DFT results

Calculations on RuTi2Si (R-3m) with r²SCAN yield a calculated band gap of 0.00 eV.
Calculations on HgAg2SiTeS3 (Cm) with G0W0 from r2SCAN (with r2SCAN's spin-orbit coupling added) yield a calculated least direct gap by G0W0 with spin-orbit coupling of 1.40 eV and a calculated excess of the least direct gap over the band gap by G0W0 with spin-orbit coupling of 0.20 eV.
With r2SCAN+rVV10, we obtain for C21N (P-1) a formation energy of 0.04 eV/atom.
With r2SCAN+rVV10, we obtain for CoRhBi (F-43m) a largest atomic moment of 1.63 μB, a magnetisation of 0.49 T, a size of the spin polarisation at Fermi level of 55 % and a lead of parallel spins over the best other order of 95 meV per magnetic atom.
Calculations on MnNi2GeO6 (R-3) with r2SCAN+U yield a density of 5.93 g/cm³ and an energy above competing phases of 13 meV/atom.
With r2SCAN+rVV10, we obtain for RuTeS (P-3m1) a net magnetic moment of 0.00 μB/atom.
With r²SCAN, we obtain for Pt2Mn3Se8 (C2/m) a density of 6.71 g/cm³, an energy above competing phases of 40 meV/atom, a cohesive energy of 3.79 eV/atom and a states at Fermi level of 0.19 per eV per atom.
With r²SCAN, we obtain for Cu3Ni2 (R-3m) a formation energy of 0.03 eV/atom.